Calculated properties

r²SCAN gives interstitial H near the interface of amorphous HfO2 on amorphous SiO2 (4.0 Å into the amorphous HfO2 from interface 1, bonded to 1 O at charge +2, bonded to 3 Hf at charge -1) (remark: one site in one model; a metastable level in HSE06; the H stays a proton, with its electrons on the stack's own atoms; its depth differs with its charge; the same calculation in HSE06 missed its lab check) a (0/-1) charge transition level above the VBM of amorphous HfO₂ of 1.43 eV.

r²SCAN predicts that an O atom (bonded to 2 In and 1 Ga; to 2 In, 1 Ga and 1 Zn without the defect; 2.64 Å from the defect) at an O vacancy with one H 3.0 Å away (charge -1; as H on metal; the missing O was bonded to 1 In, 1 Ga and 1 Zn; the metals nearest to the vacant site are Zn at 1.6 Å, In at 2.0 Å, Ga at 2.5 Å, Zn at 3.1 Å and Zn at 3.5 Å) in amorphous InGaZnO4 (cooled at 270 K/ps) (remark: such values missed their lab check; a learned potential made the glass; it may ionize in a larger cell; metals trap two of the electrons, and in HSE06 such forms are almost never as stable as charge +1; includes a lasting rearrangement of the glass) has a ¹⁷O quadrupole coupling C_Q (eQV_zz/h) of -2.69 MHz and an asymmetry parameter η of the electric field gradient tensor of 0.80.

r²SCAN predicts that S impurity at the Sigma 3 (112) symmetric tilt boundary about [11̄0] in bcc W (lowest-energy interstitial site, one solute atom per 0.74 nm²) (remark: this method missed its lab check) has a dopant or impurity segregation energy, bulk W substitutional site as zero (negative if trapped) of 0.39 eV.

r2SCAN+rVV10 predicts that Pca2₁ ZrO₂ with 6.25% Ba on cation sites, compensated by vacancies on 3.12% of O sites (polar-phase (001) in-plane lattice, ε∥ = 0%, this phase in its lowest-energy epitaxial orientation, single quasirandom Zr₃₀Ba₂O₆₂ supercell) has an effective coordination number of barium of 6.8, a mean bond length at Ba sites of 2.612 Å, an effective coordination number of zirconium of 6.5, a mean bond length at Zr sites of 2.140 Å, an effective coordination number of oxygen of 3.2 and a mean bond length at O sites of 2.140 Å.

HSE06 on r2SCAN geometries predicts that a Ga atom (bonded to 4 O; to 5 O without the defect; 1.98 Å from the defect) at an O vacancy (charge +2; the missing O was bonded to 4 Ga; nearest metals Ga at 2.0 Å, Ga at 2.1 Å, Ga at 2.3 Å, Ga at 2.4 Å and Ga at 3.6 Å) in amorphous Ga-Zn oxide (Ga:Zn = 5:1) (remark: such values missed their lab check; a learned potential made the glass) has a ⁷¹Ga quadrupole coupling constant (C_Q) of -18.2 MHz.

HSE06 gives an Y–La defect pair (Y_Al–La_Al) in corundum (alumina) (charge +2, spin 1, about C1 symmetry, nucleus: O with 4 Al at 1.86 to 1.99 Å, 2.55 Å from the atom with the most spin) an isotropic ¹⁷O HFCC of -2.50 MHz, a uniaxial hyperfine constant b of the oxygen-17 nucleus (A∥ = a + 2b) of -3.15 MHz, a ¹⁷O quadrupolar coupling constant CQ of 2.04 MHz, a ηQ of 0.73, a Voronoi spin population of the atom of 0.034 electrons and a s-orbital spin population in the atom's PAW sphere of 0.001 electrons.

r2SCAN+rVV10 predicts that Re adatom on a free-standing 1T-TiS₂ monolayer with a nearest-neighbour S divacancy across the layer, one vacancy in the top and one in the bottom face (saddle-point geometry for through-sheet diffusion) has a normal distance to the central plane of the 2D layer of 1.53 Å, a net Bader charge of Re of -0.04 e, a local magnetic moment on the Re atom from Hirshfeld partitioning of 0.02 μ_B, a spin moment of the whole cell (N↑ − N↓) of 1 μ_B, a r_min(Re–Ti) of 2.29 Å and a r_min(Re–S) of 2.33 Å.

transition-state theory with Eckart tunneling on PBE0-D3(BJ)//ωB97X-D3(BJ) predicts that the reaction of TaH₃(CH₃O)₂ with H₂ to form TaH₄(CH₃O) and CH₃OH in the gas phase (remark: the same calculation in ωB97M-V missed its lab check on rates) has a log₁₀ of the second-order rate constant (cm³ molecule⁻¹ s⁻¹) in the infinite-pressure limit at 100 °C of -34.4, a log₁₀ of the second-order rate constant (cm³ molecule⁻¹ s⁻¹) in the infinite-pressure limit at 200 °C of -28.5, a log₁₀ of the second-order rate constant (cm³ molecule⁻¹ s⁻¹) in the infinite-pressure limit at 300 °C of -24.8 and a log₁₀ of the second-order rate constant (cm³ molecule⁻¹ s⁻¹) in the infinite-pressure limit at 400 °C of -22.6.

LC-ωPBE-D3(BJ)/SMD//B3LYP-D4 gives the reaction of Si(OH)₂F-OH with HF and H₃PO₄ in water that cleaves its Si-O bond (3 more waters included explicitly, 1 mol dm⁻³ etchant with its components already associated, proceeds associatively) (remark: this method missed its lab check) a G(reactant complex) − G(separated reactants) at 25 °C of 25.2 kJ/mol, a Gibbs free energy difference ΔG at 25 °C of transition state 1 (Si-F formation accompanied by H transfer) with respect to the sum of the isolated reactants of 46.1 kJ/mol, a ΔG(INT1, adduct) at 25 °C relative to separated reactants of 13.6 kJ/mol, a G(INT2, adduct) − G(separated reactants) at 25 °C of 27.0 kJ/mol, a free energy of adduct intermediate IM3 with respect to the isolated reactants at 25 °C of 16.9 kJ/mol and a G(TS3, Si-O breaking) − ΣG(isolated reactants) at 25 °C of 31.2 kJ/mol.

PBEsol ΔSCF on r2SCAN+rVV10 geometries gives a Cl atom (in Cl3Nb; bonded to Nb, and to Si of the surface; one of 2 alike) of reacted NbCl5 (split into Cl3Nb (on Co and Si) and 2 × Cl (on Si)) on CoSi₂(111) without adsorbates, its outer trilayer consisting of one Co plane between two Si planes (θ = 0.91 nm⁻²) (remark: not checked against measurements; other products may be lower) a ΔEB(Cl 2p3/2) + Φ(adsorbate-free surface), relative to the average over 5 Cl bonded to Nb in gaseous NbCl₅ of -2.07 eV.

r²SCAN gives vacancy-assisted Fe migration in dititanium nitride (P4₂/mnm) (Ti-site substitutional–vacancy pair, vacancy also on the Ti site) (remark: not checked against measurements; activation energies built on it missed their lab check) an Em in the (001) plane of 2.38 eV, an upper bound on the barrier to 3D long-range migration, Em of 2.39 eV and a maximum saddle-point energy of the dopant-moving jumps, with the lowest dopant–vacancy pair as zero of 1.64 eV.

r²SCAN gives a Zn atom (bonded to 4 O; 2.47 Å from the defect) at interstitial H (charge -1; as a hydroxyl; nearest metals Ga at 2.4 Å, Zn at 2.5 Å, Zn at 2.5 Å, Ga at 2.8 Å and Ga at 3.0 Å) in amorphous Ga-Zn mixed oxide with a molar Ga-to-Zn ratio of 1:1 (remark: not checked against measurements; a learned potential made the glass; metals trap two of the electrons; without the cell's charged background, about 0.2 eV higher per unit of positive charge; with the core hole its sign may differ) a Zn 1s XPS binding energy shift (initial-state approximation) referenced to the mean of all Zn sites in the defect-free film of 0.13 eV and a Zn 1s BE shift (initial state only, same atom, defective minus pristine) of -0.02 eV.

r2SCAN+rVV10 predicts that RuO₄ adsorbed on amorphous HfO₂ with 6.7 F per nm² (intact molecule, surface coverage 0.84 nm^-2) (remark: the gap nearly closes, so it's sensitive to the cell and method; one small patch, and a learned potential made the glass; the surface is metastable, as it has a lower form) has a surface deformation energy of 0.12 eV, an adsorbate distortion energy of 0.04 eV, an interaction energy (E_int) of the distorted fragments, adsorbate and surface of -1.22 eV, a nonlocal dispersion component of E_ads of -0.44 eV, a ΔZPE_ads of 0.02 eV and a largest harmonic wavenumber of the adsorbed species of 993 cm^-1.

RPBE//rev-vdW-DF2 gives the surface reaction Al(CH₃)₂Cl_ads → Al(CH₃)₂_ads + Cl_ads on single-crystal Rh(100) (remark: it probably has a faster way to split) an activation barrier relative to the adsorbed reactant of 0.22 eV and a TS energy vs. gas-phase reactant of -0.59 eV.

PBEsol predicts that the band of the O-H stretch of OH bonded to Si (one mode per cell) at the reacting site after the step O-HfCl3* + MeNH2 → O-HfCl2(NHMe)* + HCl (earlier: HfCl4 binds at O-H and loses Cl as HCl) on low-cristobalite SiO₂(101) (single-silanol coverage: 4.9 nm⁻²) (1.6 nm² supercell) (remark: another conformer than in r2SCAN+rVV10; the product may have lower forms) has a ⟨d⟩ of the stretching bonds of 0.976 Å.

ωB97X-D3(BJ) predicts that the gas-phase protolysis InCl3 + CH3C(O)OH → In(CH3C(O)O)Cl2 + HCl has a ΔrS(298 K, 1 bar) of -26.6 J/(mol K) and a zero-point energy correction to the reaction enthalpy of -11.6 kJ/mol.

PBEsol on HSE06 geometries gives a Sc–Cl defect pair (Sc_Si–Cl_C) in 4H-silicon carbide (4H polytype, charge -1, spin 1/2, on the hexagonal site of C and the quasi-cubic site of Si, about C1 symmetry, nucleus: Si with 3 C at 1.83 to 1.84 Å, 1 Cl at 2.38 Å and 3 Si at 2.63 to 2.64 Å, with the most spin) a Voronoi spin population of the atom of 0.246 electrons.

rev-vdW-DF2 gives an ordered monolayer of the thiol C18H38S (R-SH → RS* + ½ H2, R = octadecyl) on (111) face of bare aluminum (3.63 molecules/nm², 1 per cell) (remark: this kind of calculation missed its lab check) a coating thickness t (highest atom of the surface before coating to highest atom of the monolayer, H ignored) of 17.3 Å.

ωB97M-V/SMD//B3LYP-D4 gives Si-H scission by HF₂⁻ (aq., SiH(GeH₃)(OH)-H cluster for SiGe) (with 3 extra explicit water molecules and 1 M etchant, via an associative route) (remark: this method missed its lab check) a gas-phase electronic contribution to the activation free energy at 25 °C of -55.1 kJ/mol, a continuum solvation contribution to the Gibbs energy of activation at 25 °C of 51.0 kJ/mol, a contribution of the zero-point energy change to the free energy of activation at 25 °C of 10.7 kJ/mol, a thermal enthalpy correction to ΔG‡ (excluding ZPE) at 25 °C of -1.1 kJ/mol and a contribution of the entropy of activation to ΔG‡ at 25 °C (−TΔS‡) of 52.2 kJ/mol.

PBE0-D3(BJ) on r2SCAN+rVV10 geometries predicts that vitreous As₂Se₃ (5 cells, 105 atoms per cell) (remark: a learned potential made the glass) has a calculated median separation of the highest occupied and lowest unoccupied states at Γ, including tail states of 2.58 eV.

optB88-vdW//rev-vdW-DF2 gives HCHO* dissociation to CH₂* + O* on Cl/Mo(110) with 8.9 Cl atoms/nm² (1.12 nm² surface supercell) (remark: the same calculation in rev-vdW-DF2 missed its lab check on clean surfaces' barriers; the layer rearranges into a higher form than its reference, and a lower one may exist; any barrier to entering the layer is left out) a TS energy vs. gas-phase reactant of -0.10 eV.

r2SCAN+rVV10 on r2SCAN geometries predicts that cleavage through a sheet of Mo on Cu sites in the (100) plane of copper (Fm3̄m) (Mo coverage 3.92 atoms nm⁻² or 1 per 4 primitive 1×1 cells, no net cell charge, cleavage through a 1.79 Å interlayer gap) (remark: not checked against measurements) has a relaxed work of separation W_sep (both surfaces combined) of 4.26 J/m².

r2SCAN+rVV10 gives the reaction Zn(C2H5)2(g) → ZnC2H5* + C2H5* (dissociative adsorption; ZnC2H5 goes to the As atom and C2H5 to the Al atom) at two bonded surface atoms (bare Al and bare As) on clean AlAs(110) surface (1.36 nm² surface cell) a product bond length r(Zn–As) for the newly formed bond of 2.33 Å and a product bond length r(C–Al) for the newly formed bond of 1.97 Å.

HSE06 ΔSCF on r2SCAN geometries gives an Y dopant on a Cd site (Y_Cd) in cadmium telluride (charge +1, atom: Cd with 4 Te at 2.82 to 2.89 Å, 4.7 Å from the defect) (remark: such values missed their lab check, which had only other elements) a Cd 3d XPS chemical shift relative to the defect-free host of 0.31 eV.